Computed values

| crystal | case | method | remark | change in the ferromagnetic slab's spin moment on coating [μB per molecule] |
|---|---|---|---|---|
| Ni(111) (clean surface) | ordered monolayer of the sulfonic acid C6H6O3S (R-SO3H → RSO3* + ½ H2, R = phenyl), 3.21 molecules per nm², 1 per cell | rev-vdW-DF2 | not checked against measurements; uncertain by about 0.2 μB | 0.2 |